| Crystal | Symmetry | Case | Functional | Remark | Result |
|---|---|---|---|---|---|
| Hf4N | Pm-3m | (110) face, top layer half a layer of Hf, then Hf2N | DFT-r2SCAN | - | direction-averaged surface stress (tensile positive) 1.3 N/m |
| DyPS4 | I41/acd | F_S defect, Wyckoff site 32g, x = 0.09, y = 0.11, z = 0.0, growth conditions minimizing the defect's E_form | r2SCAN with HSE06 band edges | - | defect formation enthalpy with the Fermi energy at midgap 1.37 eV |
| Zn2Ge2As3P | C2 | Ce_Zn defect, under the most favorable growth conditions for the defect | r2SCAN with HSE06 band edges | - | defect formation enthalpy with the Fermi energy at midgap 2.97 eV |
| As2SO6 | P21212 | Al_As defect | r2SCAN+rVV10 with HSE06 band edges | further charges may be stable | (0/1-) CTL above the VBM 3.72 eV; (0/1-) CTL below the CBM 2.08 eV; (1-/2-) CTL above the VBM 4.44 eV; (1-/2-) CTL below the CBM 1.36 eV |
| TaW | Cmmm | (001) surface, ending in W over Ta | DFT-r2SCAN | - | electron work function 4.86 eV |
| Ti2ThO6 | C2/c | (31-1) face, top layer 2 O, then O, from the bulk band edges | DFT-r2SCAN | - | electron affinity (EA) 3.44 eV |
| ZrP2S6 | P42/m | V_S defect, 4j site at (0.18, 0.84, 0) | r2SCAN with HSE06 band edges | From another starting structure this defect rearranged the whole cell, so a lower form exists, its energies are upper limits, and its levels may be wrong | zero-phonon transition energy for electron capture by the q = +1 defect 2.10 eV; Franck–Condon relaxation energy on electron trapping by the +1 charge state 0.71 eV; average phonon energy for electron capture in charge state +1 38 meV; lower limit on the Huang–Rhys factor for electron capture by a center of charge +1 18.9; classical electron capture barrier ΔEb (initial charge +1) 0.67 eV; PL peak position for radiative electron capture by the +1 charge state 1.39 eV |
| MgCaOS | Pca21 | (120) face, top layer CaS, then MgO, from the bulk band edges | DFT-HSE06 | - | VBM depth below vacuum 5.69 eV |
| TaTlS3 | Pnma | (001) face, top layer S, then Tl, from the bulk band edges | DFT-HSE06 | - | electron affinity (EA) 4.69 eV |
| Sr2InNbO6 | P21/c | (10-1) surface, ending in O over O and O, from the bulk band edges | DFT-r2SCAN | - | VBM depth below vacuum 6.64 eV |
| Sn2Al2Ca2O9 | Pbcn | Li_Ca defect | r2SCAN with HSE06 band edges | further charges may be stable | (0/1-) CTL above the VBM 1.66 eV; (0/1-) CTL below the CBM 3.17 eV |
| ordered Ga0.75Al0.25N | Cm | V_N defect, site at 0.44 0 0.77, multiplicity 2, Wyckoff letter a | DFT-HSE06 | - | (0/1-) CTL above the VBM 3.45 eV; (0/1-) CTL below the CBM 0.28 eV |
| Y5Si4 | P21/c | (100) face, top layer Si, then Y and Y | DFT-r2SCAN | - | direction-averaged surface stress (tensile positive) 0.5 N/m |
| wurtzite AlN | P63mc | B on Al's site next to Hf on Al's site | DFT-HSE06 | - | net spin magnetic moment ms at defect charge +2 1 Bohr magnetons; net spin magnetic moment ms at defect charge +1 0 Bohr magnetons; net spin magnetic moment ms at defect charge 0 1 Bohr magnetons |
| Ti5Ge | Cmmm | (010) face, top layer TiGe, then Ti | DFT-r2SCAN | - | electron work function 3.75 eV |
| V7S8 | P-1 | (100) face, top layer 2 S, then 4 V, 2 S, 2 S and V and, on the other side, top layer 2 S, then 2 V | DFT-r2SCAN | - | avg. surface energy γs 1.13 J m-2; average of the principal surface stresses (mean of both faces, tension positive) 0.3 N/m |
| Ca0.108Sr0.892O | Fm-3m | randomly substituted solid solution | DFT-HSE06 | - | calculated bandgap energy 4.83 eV |
| Co3Y2Si5 | C2/c | (12-1) face, top layer Co3Y2Si5, then Co3Y2Si5 | DFT-r2SCAN | - | outward shift δz of outer Y atoms with respect to mid-slab -0.03 Å |
| rocksalt MnN | - | dilute limit of Pt doping | DFT-r2SCAN | it replaces Mn; with a chemical potential of -0.57 eV for the replaced atom | enthalpy of solution from the pure element 3.44 eV |
| RbVO2(SeO4)·3H2O | P21 | (10-1) face, top layer half a layer of Rb2O2, then H, from the bulk band edges | DFT-HSE06 | - | electron affinity (EA) 3.33 eV |
| FeNiAl2 | P4/mmm | (110) surface, ending in 2 Al over FeNi | DFT-r2SCAN | - | electron work function 3.49 eV |
| In2SrSe4 | Fddd | Nd_Sr defect, site at 0.12 0.12 0.12, multiplicity 8, Wyckoff letter a | DFT-HSE06 | further charges may be stable; 4f levels left out | (1+/0) CTL above the VBM 2.52 eV; (1+/0) CTL below the CBM 0.03 eV |
| BaPt3 | R-3m | (10-14) surface, ending in Pt over BaPt | DFT-r2SCAN | - | direction-averaged surface stress (tensile positive) 1.4 N/m |
| Na3BP2 | P21/c | P_i defect, under the most favorable growth conditions for the defect | r2SCAN with HSE06 band edges | - | defect formation enthalpy with the Fermi energy at midgap 1.64 eV |
| Hf12ZrN7 | R-3 | neutral Hf vacancy, site 18f at 0.05 0.88 0.33, Hf-rich | DFT-r2SCAN | - | energy of formation 2.88 eV |
| ZrLa2S5 | Pnma | neutral V_La defect, in the lanthanum-rich limit | DFT-r2SCAN | - | energy of formation 8.09 eV |
| Nb5ZrC5 | C2/m | (101) face, top layer Nb5ZrC5, then Nb5ZrC5 | DFT-r2SCAN | - | outward shift δz of outer Zr atoms with respect to mid-slab -0.02 Å |
| K3DyAs2S8 | C2/c | (110) surface, ending in K over As, from the bulk band edges | DFT-HSE06 | 4f levels left out | VBM depth below vacuum 6.16 eV |
| Au2PdF8 | P21/c | (010) face, top layer F, then Au, from the bulk band edges | DFT-r2SCAN | - | VBM depth below vacuum 8.95 eV |
| wurtzite-stannite ZnCu2SiSe4 | - | V_Se defect, Wyck. 2a, frac. coords. 0 0.35 0.87, most defect-favoring growth limit | r2SCAN with HSE06 band edges | further charges may be stable | E_f(q = 0, EF = E_VBM) 2.04 eV |
| hexagonal NiSe | - | (0001) face, top layer half a layer of Se, then Ni, from the bulk band edges | DFT-r2SCAN | - | VBM depth below vacuum 5.49 eV |
| CaCuN | P42/mmc | interstitial N | r2SCAN with HSE06 band edges | further charges may be stable | (0/1-) CTL above the VBM 0.69 eV; (0/1-) CTL below the CBM 0.69 eV |